Simulation summary

When AgCuPtS2 in Pmm2 is calculated with r²SCAN+rVV10, the ΔHf is -0.29 eV per atom.
When Mn2CoAl in F-43m is calculated with r2SCAN, the ΔHf is -0.29 eV per atom.
When Mn9FeZnAl4B10 in Amm2 is calculated with r2SCAN, the highest magnetic moment on any atom is 2.56 Bohr magnetons, the saturation magnetic polarisation Js is 0.00 T and the abs((N_↑ − N_↓)/(N_↑ + N_↓)) at EF is 0.00 %.
When Mg11Mn7V6O24 in P-4m2 is calculated with r²SCAN+U, the bulk modulus B is 170 GPa.
We ran r²SCANh on MgZnS2 in Pca21, orthorhombic and found that its net magnetic moment μ is 0.00 μ_B/atom.
We ran r²SCAN+rVV10 on YNiTiS5 in Pbam, orthorhombic and found that its ΔHf is -1.35 eV per atom.
When the (211) facet of Mn4IrGa in P21/m, monoclinic is calculated with r2SCAN, the surface formation energy is 1.53 J/m2.
When VO(OH) in Pnma is calculated with r²SCAN+U, the ΔHf is -2.01 eV per atom.
We ran HSE06 on Cs2IF in P4/nmm, tetragonal and found that its theoretical minimum direct band gap is 5.07 eV.
We ran derived from DFT (r²SCAN) on AgHgF2 in I4/mmm, tetragonal and found that its band gap of the r2SCAN starting point for G0W0 is 0.39 eV.
When Y2MnFeO6 in P21/c, monoclinic is calculated with r2SCAN, the stabilization energy of the best altermagnetic state over the best non-altermagnetic state is -6.6 meV per magnetic atom.
When Ti12W16C19 in R3m, rhombohedral is calculated with r2SCAN, the ΔHf is -0.55 eV per atom.
When CuCrTiO4 in Cm, monoclinic is calculated with r²SCAN+U, the cell volume per atom is 10.9 Å³/atom.
When Al2VO4 in P4122 is calculated with the RPA on the spins' coupling (on r²SCAN+U's orbitals), the RPA energy gain of ferromagnetic over antiparallel alignment is -241 meV per magnetic atom.
We ran r2SCAN on the (210) facet of YPaIr in Pnma, orthorhombic and found that its electron work function is 3.35 eV.
We ran r2SCAN on MgAl2Se4 in Pnma, orthorhombic and found that its mass fraction released as Se in the first step is 60.1 %.
When NiTa2N4 in P2/c, monoclinic (spin polarisation off) is calculated with r2SCAN, the D_calc is 9.69 g/cm³ and the atomization energy per atom is 6.55 eV per atom.
When YGe3N3 in P-3m1, trigonal is calculated with r2SCAN, the net magnetic moment μ is 0.00 μ_B/atom.
We ran r2SCAN on the (105) surface of MnPt2 in I4/mmm and found that its surface formation energy is 1.78 J/m2.
We ran r2SCAN on Fe3NS2 in Imm2, orthorhombic and found that its net magnetic moment μ is 0.00 μ_B/atom.
We ran r2SCAN on Ge2RuO6 in Pbcn, orthorhombic and found that its theoretical minimum direct band gap is 0.62 eV.
When CrSn3P4 in P-1 is calculated with r²SCAN+rVV10, the cell volume per atom is 20.0 Å³/atom.
We ran r²SCAN+U on PtTiF4 in Cmcm, orthorhombic (remark: the magnetic order is undecided) and found that its net magnetic moment μ is 0.01 μ_B/atom.
We ran r²SCAN+U+rVV10 on CuMnVO4 in Pnma and found that its D_calc is 4.67 g/cm³ and its energy relative to competing phases is 92 meV atom⁻¹.